Relaxed structures from a DFT study of the recoil ejection of Mo from the surface of initially bare Mo(110), then modified (added N: 1.2 per nm²)

They can include metastable forms, forms that only their symmetry keeps from distorting, and reference structures, such as a clean host or a free molecule. Many lattices were held, and may come from another functional. Learned potentials proposed many of the starting structures, and made any amorphous part.

A slab (60 Mo and 1 N atoms), relaxed in r2SCAN with the first 24 atoms held:
61
Lattice="10.4275 0 0 -3.7918 8.0437 0 0 0 24" pbc="T T F"
Mo 1.422 0.67 2
Mo 6.636 0.67 2
Mo -0.948 2.011 2
Mo 4.266 2.011 2
Mo 1.896 3.352 2
Mo 7.11 3.352 2
Mo -0.474 4.692 2
Mo 4.74 4.692 2
Mo -2.844 6.033 2
Mo 2.37 6.033 2
Mo 0 7.373 2
Mo 5.214 7.373 2
Mo 0 0 4.223
Mo 5.214 0 4.223
Mo 2.844 1.341 4.223
Mo 8.058 1.341 4.223
Mo 0.474 2.681 4.223
Mo 5.688 2.681 4.223
Mo -1.896 4.022 4.223
Mo 3.318 4.022 4.223
Mo 0.948 5.363 4.223
Mo 6.162 5.363 4.223
Mo -1.422 6.703 4.223
Mo 3.792 6.703 4.223
Mo 4.269 2.002 6.434
Mo 9.477 2.011 6.441
Mo 1.898 3.351 6.441
Mo 7.107 3.361 6.433
Mo 2.365 6.039 6.438
Mo 5.218 7.367 6.439
Mo 1.423 0.668 6.453
Mo 6.641 0.672 6.456
Mo -0.475 4.694 6.452
Mo 4.735 4.69 6.456
Mo 7.583 6.032 6.455
Mo 0.001 7.374 6.455
Mo 8.024 1.328 8.643
Mo 3.351 4.035 8.643
Mo 10.418 0.007 8.705
Mo 2.839 1.352 8.709
Mo 0.474 2.681 8.666
Mo 5.688 2.681 8.687
Mo -1.891 4.01 8.709
Mo 0.958 5.356 8.706
Mo 6.176 5.368 8.685
Mo -1.422 6.703 8.709
Mo 3.792 6.703 8.687
Mo 1.408 8.038 8.685
Mo 6.665 0.682 10.784
Mo 4.258 2.021 10.792
Mo 7.116 3.342 10.794
Mo 4.711 4.68 10.784
Mo -2.824 6.042 10.816
Mo 2.37 6.026 10.792
Mo -0.018 7.363 10.816
Mo 5.214 7.381 10.791
Mo 1.428 0.655 10.867
Mo 9.46 1.999 10.86
Mo 1.915 3.364 10.86
Mo -0.481 4.71 10.866
N 0.482 2.665 11.969
